## trigonal Mn2Fe(CN)6 (P-31m)
r²SCAN results
principal EFG component Vzz at the Mn site: 0.33 ×10²¹ V/m²
EFG asymmetry parameter η at the Mn site: 0.00
modulus of the manganese nuclear quadrupole coupling e²Qq/h: 2.59 MHz
maximum manganese nuclear quadrupole resonance (NQR) frequency: 0.778 MHz
principal EFG component Vzz at the Fe site: -0.98 ×10²¹ V/m²
EFG asymmetry parameter η at the Fe site: 0.00

## rhombohedral ZrNb2V9 (R-3m)
r²SCAN results
principal EFG component Vzz at the Zr site: 7.12 ×10²¹ V/m²
EFG asymmetry parameter η at the Zr site: 0.00
modulus of the zirconium nuclear quadrupole coupling e²Qq/h: 30.3 MHz
maximum zirconium nuclear quadrupole resonance (NQR) frequency: 9.09 MHz
principal EFG component Vzz at the Nb site: 3.75 ×10²¹ V/m²
EFG asymmetry parameter η at the Nb site: 0.00